We ran r²SCAN on Ag₈Se₂S (Cm, #8) and found that its electron DOS effective mass is 1.5 m₀, its effective density of states at the conduction band edge at 300 K is 4.4e+19 per cm³, its gap to the next-higher conduction band is 0.63 eV, its effective mass of holes is 0.68 m₀, its m_h* (DOS) is 3.5 m₀ and its effective DOS N_v (T = 300 K) is 1.6e+20 per cm³.

We ran r²SCAN+rVV10 on MgBi2 (C2/m) and found that its 6s-projected electron count per Bi site in the occupied bands is 1.9, its occupied Bi 6s band centre relative to E_F is -10.96 eV, its 6p-projected electron count per Bi site in the occupied bands is 3.6 and its occupied Bi 6p band centre relative to E_F is -2.70 eV.

When K₄RuH₆ (R-3c, #167) is calculated with r²SCAN with spin–orbit coupling, the r2SCAN-calculated gap including spin-orbit effects is 1.22 eV.

We ran r²SCAN+rVV10 shifted to the HSE06 gap on Ba₂MnSe₃ (Pnma, #62) and found that its refractive index in the long-wavelength limit is 2.33, its high-frequency dielectric constant ε_∞ is 5.44, its n(589 nm) is 2.48, its long-wavelength birefringence is 0.031, its 589 nm birefringence is 0.043 and its direct absorption edge (α = 1 μm⁻¹) is 3.02 eV.